DFT results

Crystal & Symmetry & System & Method & Remark & Result \\
\hline
L12 Pt3Sn & Pm-3m & Sc substituting for Sn, 1 in 8 & r2SCAN & - & electronic DOS in a window of about ±0.4 eV centered on the Fermi energy 0.359 states/eV per atom \\
monoclinic GaIn$_6$Sn$_2$ & C2/m & Ga$_{\mathrm{Sn}}$ (q = 0) center, 27-atom simulation cell & r2SCAN+D3(BJ)-ATM & - & electronic DOS in a window of about ±0.4 eV centered on the Fermi energy 0.437 states/eV per atom \\
tetragonal CrMo$_2$NPt & P4/mmm & - & r2SCAN & doubtful & electronic DOS in a window of about ±0.4 eV centered on the Fermi energy 0.730 states/eV per atom; electron spin polarization in an energy window around E$_F$ 0.05 %; largest atomic spin magnetic moment 2.156 μ_B \\
trigonal MoReS$_2$Te$_2$ & P3m1 & Nb$_{\mathrm{Re}}$ center (site 1 of 2), on 1 of 6 sublattice sites & LDA & - & electronic DOS in a window of about ±0.4 eV centered on the Fermi energy 0.410 states/eV per atom \\
Sr2PdZn5 & P21/m & - & HSE03 & - & electronic DOS in a window of about ±0.4 eV centered on the Fermi energy 0.425 states/eV per atom \\
Nb8As3P5 & Cmm2 & neutral P-on-As antisite (site 1 of 2), 32-atom cell & r2SCAN+D3(BJ) & - & electronic DOS in a window of about ±0.4 eV centered on the Fermi energy 0.242 states/eV per atom \\
monoclinic Ba$_5$LaO$_6$ & C2/m & - & BEEF-vdW & - & electronic DOS in a window of about ±0.4 eV centered on the Fermi energy 0.205 states/eV per atom \\
tetragonal cadmium silicon diarsenide & P$\bar{4}$m2 & V$_{\mathrm{Cd}}$ (q = 0) center, 32-atom simulation cell & optB86b-vdW & - & electronic DOS in a window of about ±0.4 eV centered on the Fermi energy 0.270 states/eV per atom \\
cubic CaO$_6$PtRa$_2$ & Fm$\bar{3}$m & - & r2SCAN & - & electronic DOS in a window of about ±0.4 eV centered on the Fermi energy 0.654 states/eV per atom \\
orthorhombic Al$_3$PtTi$_2$ & Cmmm & V$_{\mathrm{Al}}$ (q = 0) center (next to 4 Al, 4 Pt and 4 Ti), 36-atom simulation cell & r2SCAN & - & electronic DOS in a window of about ±0.4 eV centered on the Fermi energy 0.608 states/eV per atom \\
rhombohedral Li$_8$NbO$_6$ & R$\bar{3}$ & S$_{\mathrm{O}}$ center, 4.17% S doping & rMS-RPBEl & doubtful: a missing or small moment may come from starting with too little spin, or none & electronic DOS in a window of about ±0.4 eV centered on the Fermi energy 0.348 states/eV per atom \\
VB & Pnma & - & SCAN+rVV10 & doubtful: the cell isn't fully relaxed & electronic DOS in a window of about ±0.4 eV centered on the Fermi energy 0.274 states/eV per atom \\
trigonal C$_2$Hf$_2$NZr & P$\bar{3}$m1 & N$_{\mathrm{C}}$ (q = 0) center, 24-atom simulation cell & PBEsol & - & electronic DOS in a window of about ±0.4 eV centered on the Fermi energy 0.195 states/eV per atom \\
tetragonal dizirconium silicide & I4/mcm & Co$_{\mathrm{Zr}}$ center, on 1 of 16 sublattice sites & r2SCAN+rVV10 & - & electronic DOS in a window of about ±0.4 eV centered on the Fermi energy 0.574 states/eV per atom; electron spin polarization in an energy window around E$_F$ 3.93 %; cell spin magnetic moment 2.355 μ_B; largest atomic spin magnetic moment 1.853 μ_B \\
Nb3V3CoRh & R3 & - & r2SCAN & - & electronic DOS in a window of about ±0.4 eV centered on the Fermi energy 0.970 states/eV per atom; Hill shear modulus 94.59 GPa; E$_{VRH}$ 247.2 GPa; Nb$_6$CoRh–V$_6$CoRh mixing energy (Pm$\bar{3}$ endmembers as reference) 44.70 meV per atom; Poisson's ratio (Hill) 0.307; polycrystalline longitudinal sound velocity 6.382 km/s \\
ZrTiTa2Si8 & C2 & V substituting for Ta, 1 in 6 & HSEsol & - & electronic DOS in a window of about ±0.4 eV centered on the Fermi energy 0.332 states/eV per atom \\
Mg5GaSn & P4/mmm & - & PBEsol & doubtful & electronic DOS in a window of about ±0.4 eV centered on the Fermi energy 0.286 states/eV per atom \\
orthorhombic Al$_8$Co$_3$Cu$_2$ & Cmmm & Fe$_{\mathrm{Co}}$ center (8-fold site), on 1 of 6 sublattice sites & r2SCAN & - & electronic DOS in a window of about ±0.4 eV centered on the Fermi energy 0.397 states/eV per atom \\
tetragonal IrRh$_8$ & I4/mmm & - & vdW-DF-cx & - & electronic DOS in a window of about ±0.4 eV centered on the Fermi energy 1.328 states/eV per atom \\
cubic Fe$_4$HfTa & F$\bar{4}$3m & Al$_{\mathrm{Fe}}$ center, on 1 of 16 sublattice sites & r2SCAN & - & electronic DOS in a window of about ±0.4 eV centered on the Fermi energy 0.639 states/eV per atom; electron spin polarization in an energy window around E$_F$ 7.28 %; largest atomic spin magnetic moment 2.373 μ_B \\
trigonal ordered Hf$_{0.2}$Ti$_{0.8}$Te$_2$ & P$\bar{3}$m1 & - & HISS & - & electronic DOS in a window of about ±0.4 eV centered on the Fermi energy 0.253 states/eV per atom \\
tetragonal Ba$_2$GeMg$_4$Sn$_3$ & P$\bar{4}$m2 & - & SOGGA & - & electronic DOS in a window of about ±0.4 eV centered on the Fermi energy 0.301 states/eV per atom \\
orthorhombic Al$_4$Au$_3$MgSr$_2$ & C222 & Tl$_{\mathrm{Al}}$ center (site 1 of 3), on 1 of 12 sublattice sites & PBEsol & - & electronic DOS in a window of about ±0.4 eV centered on the Fermi energy 0.491 states/eV per atom \\
tetragonal Hf$_2$Pt$_9$Ti & P4/mmm & - & r2SCAN+D3(BJ)-ATM+SOC & - & electronic DOS in a window of about ±0.4 eV centered on the Fermi energy 0.374 states/eV per atom \\
orthorhombic Ga$_8$Mg$_2$Ni & Cmmm & Al$_{\mathrm{Ga}}$ center (site 2 of 3), on 1 of 24 sublattice sites & r2SCAN+SOC & - & electronic DOS in a window of about ±0.4 eV centered on the Fermi energy 0.333 states/eV per atom \\
monoclinic B$_{15}$Ga$_3$O$_2$P$_{16}$ & Cm & dopants on nearby sites & HSE06 & - & electronic DOS in a window of about ±0.4 eV centered on the Fermi energy 0.027 states/eV per atom \\
triclinic Mo$_3$Se$_7$TaTe & P1 & - & rVV10 & - & electronic DOS in a window of about ±0.4 eV centered on the Fermi energy 0.391 states/eV per atom \\
monoclinic Ba$_8$Pd$_2$Pt$_3$ & C2/m & Pd$_{\mathrm{Pt}}$ (q = 0) center (site 2 of 2), 26-atom simulation cell & MS-PBEl & - & electronic DOS in a window of about ±0.4 eV centered on the Fermi energy 0.532 states/eV per atom \\
tetragonal Al$_4$NiPt$_2$Ru & I4/mmm & Co$_{\mathrm{Ni}}$ center, on 1 of 4 sublattice sites & HSE06 & - & electronic DOS in a window of about ±0.4 eV centered on the Fermi energy 0.240 states/eV per atom \\
monoclinic Au$_6$La & C2/c & V$_{\mathrm{Au}}$ (q = 0) center (site 1 of 3), 28-atom simulation cell & BEEF-vdW & - & electronic DOS in a window of about ±0.4 eV centered on the Fermi energy 0.394 states/eV per atom \\
A15 AuTi$_3$ & - & - & GAM & - & electronic DOS in a window of about ±0.4 eV centered on the Fermi energy 1.199 states/eV per atom \\
tetragonal Al$_2$LaPdPt & P4/nmm & V$_{\mathrm{Al}}$ (q = 0) center (5-fold site), 30-atom simulation cell & PBEsol & - & electronic DOS in a window of about ±0.4 eV centered on the Fermi energy 0.663 states/eV per atom \\